Crystal & Symmetry & Theory & Result \\
\hline
Cd2ZnAsI3 & Pm & r2SCAN+rVV10 & Cd 4d orbital occupancy per atom 10; centre of gravity of the occupied Cd 4d states with respect to the top of the valence band -8.38 eV; Zn 3d orbital occupancy per atom 10; centre of gravity of the occupied Zn 3d states with respect to the top of the valence band -6.91 eV; As 4s orbital occupancy per atom 1.8; centre of gravity of the occupied As 4s states with respect to the top of the valence band -10.26 eV \\
ZnBaTe2O7 & #40 & DFT-r2SCAN & Te 5p orbital occupancy per atom 1.6; centre of gravity of the occupied Te 5p states with respect to the top of the valence band -5.05 eV; O 2p orbital occupancy per atom 5.1; centre of gravity of the occupied O 2p states with respect to the top of the valence band -2.73 eV \\
Na2CaTiO4 & I-42m & DFT-r2SCAN & Ti 3d orbital occupancy per atom 2.1; centre of gravity of the occupied Ti 3d states with respect to the top of the valence band -1.77 eV; O 2p orbital occupancy per atom 5.1; centre of gravity of the occupied O 2p states with respect to the top of the valence band -1.10 eV \\
KYMgCl$_{6}$ & P$\bar{3}$1c, no. 163 & r2SCAN+rVV10 & K 3p orbital occupancy per atom 6.0; centre of gravity of the occupied K 3p states with respect to the top of the valence band -10.71 eV; Y 4d orbital occupancy per atom 1.6; Cl 3p orbital occupancy per atom 5.6; centre of gravity of the occupied Cl 3p states with respect to the top of the valence band -1.01 eV \\
Sc$_{3}$PS$_{2}$ & Immm, no. 71 & DFT-r2SCAN & Sc 3d orbital occupancy per atom 1.9; Sc 3d-band center vs. E$_{F}$ (occupied states) -3.62 eV; P 3p orbital occupancy per atom 4.1; P 3p-band center vs. E$_{F}$ (occupied states) -3.70 eV; S 3p orbital occupancy per atom 4.8; S 3p-band center vs. E$_{F}$ (occupied states) -5.42 eV \\
CaAu$_{2}$Ga$_{5}$ & Immm, no. 71 & DFT-r2SCAN & Au 5d orbital occupancy per atom 9.5; Au 5d-band center vs. E$_{F}$ (occupied states) -5.64 eV; Ga 4s orbital occupancy per atom 1.2; Ga 4s-band center vs. E$_{F}$ (occupied states) -6.44 eV; Ga 4p orbital occupancy per atom 2.2; Ga 4p-band center vs. E$_{F}$ (occupied states) -4.07 eV \\
Ca3YSb2 & Immm & r2SCAN+rVV10 & Y 4d orbital occupancy per atom 2.4; Y 4d-band center vs. E$_{F}$ (occupied states) -2.00 eV; Sb 5s orbital occupancy per atom 1.7; Sb 5s-band center vs. E$_{F}$ (occupied states) -9.87 eV; Sb 5p orbital occupancy per atom 4.6; Sb 5p-band center vs. E$_{F}$ (occupied states) -3.04 eV \\
LiSbTeO$_{6}$ & P$\bar{3}$1c, no. 163 & DFT-r2SCAN & Sb 5s orbital occupancy per atom 0.7; centre of gravity of the occupied Sb 5s states with respect to the top of the valence band -7.69 eV; Sb 5p orbital occupancy per atom 1.1; centre of gravity of the occupied Sb 5p states with respect to the top of the valence band -4.28 eV; Te 5s orbital occupancy per atom 0.7; centre of gravity of the occupied Te 5s states with respect to the top of the valence band -9.34 eV \\
Cs$_{4}$Au$_{7}$Sn$_{2}$ & R$\bar{3}$m, no. 166 & DFT-r2SCAN & Cs 5p orbital occupancy per atom 6.0; Cs 5p-band center vs. E$_{F}$ (occupied states) -10.24 eV; Au 5d orbital occupancy per atom 9.8; Au 5d-band center vs. E$_{F}$ (occupied states) -4.50 eV; Sn 5s orbital occupancy per atom 1.6; Sn 5s-band center vs. E$_{F}$ (occupied states) -7.76 eV \\
Ag$_{2}$InGa$_{2}$ & P6$_{3}$/mmc, no. 194 & DFT-r2SCAN & Ga 4s orbital occupancy per atom 1.3; Ga 4s-band center vs. E$_{F}$ (occupied states) -6.03 eV; Ga 4p orbital occupancy per atom 2.1; Ga 4p-band center vs. E$_{F}$ (occupied states) -3.21 eV \\
K$_{2}$TlIrBr$_{6}$ & R$\bar{3}$, no. 148 & r2SCAN+rVV10 & K 3p orbital occupancy per atom 6.0; centre of gravity of the occupied K 3p states with respect to the top of the valence band -13.15 eV; Tl 6s orbital occupancy per atom 1.9; centre of gravity of the occupied Tl 6s states with respect to the top of the valence band -4.23 eV; Tl 6p orbital occupancy per atom 0.9; Ir 5d orbital occupancy per atom 7.6 \\
Ca$_{2}$Ru$_{2}$O$_{7}$ & Ima2, no. 46 & DFT-r2SCAN & Ru 4d orbital occupancy per atom 5.5; centre of gravity of the occupied Ru 4d states with respect to the top of the valence band -4.39 eV; O 2p orbital occupancy per atom 5.0; centre of gravity of the occupied O 2p states with respect to the top of the valence band -3.13 eV \\
FeNpI$_{6}$ & P$\bar{3}$1m, no. 162 & r2SCAN+U+rVV10 & Fe 3d orbital occupancy per atom 6.3; centre of gravity of the occupied Fe 3d states with respect to the top of the valence band -4.31 eV; Np 6d orbital occupancy per atom 2.4; Np 5f orbital occupancy per atom 4.0; centre of gravity of the occupied Np 5f states with respect to the top of the valence band -0.92 eV; I 5p orbital occupancy per atom 5.2 \\
Sr2FeGeO6 & Fm-3m & r2SCAN+U & O 2p orbital occupancy per atom 5.1; O 2p-band center vs. E$_{F}$ (occupied states) -2.37 eV \\
K$_{5}$AgO$_{2}$Cl$_{2}$ & Cmmm, no. 65 & r2SCAN+rVV10 & K 3p orbital occupancy per atom 6.0; centre of gravity of the occupied K 3p states with respect to the top of the valence band -13.63 eV; Ag 4d orbital occupancy per atom 9.6; centre of gravity of the occupied Ag 4d states with respect to the top of the valence band -3.38 eV; O 2p orbital occupancy per atom 5.3; centre of gravity of the occupied O 2p states with respect to the top of the valence band -1.24 eV \\
La$_{2}$SbTe & R$\bar{3}$m, no. 166 & r2SCAN+rVV10 & La 5d orbital occupancy per atom 2.1; La 4f orbital occupancy per atom 0.2; La 4f-band center vs. E$_{F}$ (occupied states) -2.03 eV; Sb 5s orbital occupancy per atom 1.5; Sb 5s-band center vs. E$_{F}$ (occupied states) -9.30 eV; Sb 5p orbital occupancy per atom 3.7 \\
Li3Bi2ScS6 & C2/m & DFT-r2SCAN & Bi 6s orbital occupancy per atom 2.0; centre of gravity of the occupied Bi 6s states with respect to the top of the valence band -9.93 eV; Bi 6p orbital occupancy per atom 2.1; Sc 3d orbital occupancy per atom 1.6; S 3p orbital occupancy per atom 4.9; centre of gravity of the occupied S 3p states with respect to the top of the valence band -2.42 eV \\
ScNi$_{6}$As$_{4}$ & P$\bar{6}$m2, no. 187 & DFT-r2SCAN & As 4p orbital occupancy per atom 3.8; As 4p-band center vs. E$_{F}$ (occupied states) -5.13 eV \\
Pt$_{5}$TlSi & P4/mmm, no. 123 & DFT-r2SCAN & Pt 5d orbital occupancy per atom 9.0; Pt 5d-band center vs. E$_{F}$ (occupied states) -3.05 eV; Tl 6s orbital occupancy per atom 1.3; Tl 6s-band center vs. E$_{F}$ (occupied states) -7.38 eV; Tl 6p orbital occupancy per atom 2.1; Tl 6p-band center vs. E$_{F}$ (occupied states) -4.25 eV \\
Sm3NiGaS7 & P63 & DFT-r2SCAN & Sm 5d orbital occupancy per atom 1.8; Ni 3d orbital occupancy per atom 8.5; centre of gravity of the occupied Ni 3d states with respect to the top of the valence band -2.21 eV; Ga 4s orbital occupancy per atom 0.9; centre of gravity of the occupied Ga 4s states with respect to the top of the valence band -7.85 eV; Ga 4p orbital occupancy per atom 1.7 \\
KYNb6Br18 & R3 & r2SCAN+rVV10 & K 3p orbital occupancy per atom 6.0; centre of gravity of the occupied K 3p states with respect to the top of the valence band -14.32 eV; Y 4d orbital occupancy per atom 1.6; Nb 4d orbital occupancy per atom 4.0; centre of gravity of the occupied Nb 4d states with respect to the top of the valence band -2.82 eV; Br 4p orbital occupancy per atom 5.3 \\
ZnSc$_{6}$S$_{5}$ & C2/m, no. 12 & DFT-r2SCAN & Zn 3d orbital occupancy per atom 9.9; Zn 3d-band center vs. E$_{F}$ (occupied states) -7.54 eV; Sc 3d orbital occupancy per atom 2.0; Sc 3d-band center vs. E$_{F}$ (occupied states) -3.05 eV; S 3p orbital occupancy per atom 4.8; S 3p-band center vs. E$_{F}$ (occupied states) -5.39 eV \\
Ni$_{8}$Si$_{2}$As & Immm, no. 71 & DFT-r2SCAN & As 4p orbital occupancy per atom 3.8; As 4p-band center vs. E$_{F}$ (occupied states) -5.75 eV \\
Ra2ThO4 & Pbam & DFT-r2SCAN & Th 6d orbital occupancy per atom 1.5; centre of gravity of the occupied Th 6d states with respect to the top of the valence band -1.87 eV; Th 5f orbital occupancy per atom 0.7; centre of gravity of the occupied Th 5f states with respect to the top of the valence band -0.85 eV; O 2p orbital occupancy per atom 5.1; centre of gravity of the occupied O 2p states with respect to the top of the valence band -1.17 eV \\
La$_{5}$Sn & Cmmm, no. 65 & DFT-r2SCAN & La 5d orbital occupancy per atom 2.3; La 5d-band center vs. E$_{F}$ (occupied states) -1.03 eV; La 4f orbital occupancy per atom 0.1; La 4f-band center vs. E$_{F}$ (occupied states) -0.71 eV; Sn 5s orbital occupancy per atom 1.4; Sn 5s-band center vs. E$_{F}$ (occupied states) -7.07 eV \\
Sr3Y3ScS8 & R-3m & DFT-r2SCAN & Y 4d orbital occupancy per atom 1.9; Sc 3d orbital occupancy per atom 1.6; S 3p orbital occupancy per atom 5.0; S 3p-band center vs. E$_{F}$ (occupied states) -4.57 eV \\
Tl$_{2}$UO$_{2}$Cl$_{4}$ & C2/m, no. 12 & r2SCAN+rVV10 & U 5f orbital occupancy per atom 2.7; centre of gravity of the occupied U 5f states with respect to the top of the valence band -1.99 eV; O 2p orbital occupancy per atom 4.3; centre of gravity of the occupied O 2p states with respect to the top of the valence band -2.86 eV; Cl 3p orbital occupancy per atom 5.3; centre of gravity of the occupied Cl 3p states with respect to the top of the valence band -1.56 eV \\
Rh$_{4}$SiP & R$\bar{3}$m, no. 166 & DFT-r2SCAN & Rh 4d orbital occupancy per atom 8.3; Rh 4d-band center vs. E$_{F}$ (occupied states) -2.74 eV; Si 3p orbital occupancy per atom 2.6; Si 3p-band center vs. E$_{F}$ (occupied states) -4.27 eV; P 3p orbital occupancy per atom 3.3; P 3p-band center vs. E$_{F}$ (occupied states) -5.64 eV \\
ZnB3O7H3 & #14 & DFT-r2SCAN & Zn 3d orbital occupancy per atom 9.9; centre of gravity of the occupied Zn 3d states with respect to the top of the valence band -3.89 eV; H 1s orbital occupancy per atom 0.4; centre of gravity of the occupied H 1s states with respect to the top of the valence band -6.56 eV; B 2p orbital occupancy per atom 1.1; centre of gravity of the occupied B 2p states with respect to the top of the valence band -5.47 eV \\
K$_{2}$Se$_{3}$ (potassium triselenide) & Cmc2$_{1}$, no. 36 & r2SCAN+rVV10 & K 3p orbital occupancy per atom 6.0; centre of gravity of the occupied K 3p states with respect to the top of the valence band -13.57 eV; Se 4p orbital occupancy per atom 4.6; centre of gravity of the occupied Se 4p states with respect to the top of the valence band -2.27 eV \\
Li$_{3}$OsO$_{4}$ & P2/c, no. 13 & DFT-r2SCAN & Os 5d orbital occupancy per atom 5.3; centre of gravity of the occupied Os 5d states with respect to the top of the valence band -4.41 eV; O 2p orbital occupancy per atom 5.1; centre of gravity of the occupied O 2p states with respect to the top of the valence band -3.83 eV \\
MoCrAl & I4mm & DFT-r2SCAN & Mo 4d orbital occupancy per atom 5.4; Mo 4d-band center vs. E$_{F}$ (occupied states) -2.52 eV; Cr 3d orbital occupancy per atom 5.1; Cr 3d-band center vs. E$_{F}$ (occupied states) -2.24 eV; Al 3p orbital occupancy per atom 2.2; Al 3p-band center vs. E$_{F}$ (occupied states) -3.41 eV \\